Computed values

compound, theory, remark, adatom energy at the step bottom relative to the terrace [eV]
lone copper adatom at a close-packed step on Cu(100) whose edge has tin in every second site, r2SCAN+rVV10, "the adatom is metastable, as it's lower once it enters or rearranges the surface; the added element's arrangement is assumed", -0.420